Within TASK, interstitial H near the interface of pseudomorphic Al0.5Ga0.5N on GaN(0001) (0.1 Å into the Al0.5Ga0.5N from interface 2, the N face, (000-1), of GaN against Al0.5Ga0.5N, bonded to 1 Ga + 1 N at charge +1, bonded to 2 Al + 1 Ga at charge -1) (remark: one site in one model; one charge is only metastable; the same calculation in HSE06 missed its lab check) is found to have a (+1/0) charge transition level above the VBM of GaN of 3.27 eV.
Within DFT-HSE06, an O vacancy near the interface of HfO2 on GaN(0001) (3.5 Å into the amorphous HfO2 from interface 2, the N face, (000-1), of GaN against HfO2, at a site bonded to 4 Hf) (remark: one site in one model; one charge is only metastable; this method missed its lab check) is found to have a (+1/0) charge transition level above the VBM of GaN of 3.30 eV, a depth of the (+1/0) level below the GaN conduction band minimum of -0.09 eV, a trap energy E_T − E_V for the +1/0 transition, with respect to the a-HfO2 valence band of 4.16 eV and a trap depth below the conduction band of amorphous HfO2, +1/0 transition of 1.40 eV.
Within DFT-HSE06, a Si dangling bond with N_3 back-bonding and an added O, near the Si3N4/GaN interface on the polar faces (a-Si3N4/GaN(000-1) N-face, interface 2, 1.0 Å into the a-Si3N4) (remark: one site in one model; a metastable level; a lower structure may be missing; the passivant also bonds to other atoms; this method missed its lab check) is found to have a (0/-1) charge transition level above the VBM of GaN of 0.67 eV.
Ga_Si near the SiO2/GaN heterointerface on the polar faces (depth 5.7 Å in a-SiO2 from interface 2 with the N face (000-1) of GaN, site with 4 O neighbours) was studied in TASK (remark: one site in one model; the same calculation in HSE06 missed its lab check), where its (0/-1) charge transition level above the VBM of GaN equals 0.05 eV.
Within DFT-r2SCAN, an N vacancy plus H close to the interface between Al2SiO5 and the (0001) face of GaN (0.8 Å deep in GaN, interface 2, N-face (000-1) GaN/Al2SiO5) (remark: one site in one model; a metastable level in HSE06; includes a wider rearrangement of the stack; its depth differs with its charge; the same calculation in HSE06 missed its lab check) is found to have a (+1/0) charge transition level above the VBM of GaN of 1.04 eV.
Si on Ga's site with added H near the interface of pseudomorphic Al0.25Ga0.75N on GaN(0001) (4.2 Å into the Al0.25Ga0.75N from interface 1, the Ga face, (0001), of GaN against Al0.25Ga0.75N) was studied in TASK (remark: one site in one model; a metastable level in HSE06; the passivant doesn't stay bonded at the defect; the same calculation in HSE06 missed its lab check), where its (+1/0) charge transition level above the VBM of GaN equals 0.79 eV.
Within HISS, a missing oxygen atom with 2 added hydrogen atoms near the GaN(0001)/Al2O3 interface (a-Al2O3/GaN(0001) Ga-face, interface 1, 0.8 Å into the a-Al2O3) (remark: one site in one model; a metastable level in HSE06; the passivant doesn't stay bonded at the defect; the same calculation in HSE06 missed its lab check) is found to have a (+3/+2) charge transition level above the VBM of GaN of 0.38 eV.